Simulation summary

monoclinic Ge2SbTe2Se [Pm] was studied in DFT-LDA, where its density of states within about 0.4 eV of the Fermi level equals 0.246 states/eV per atom.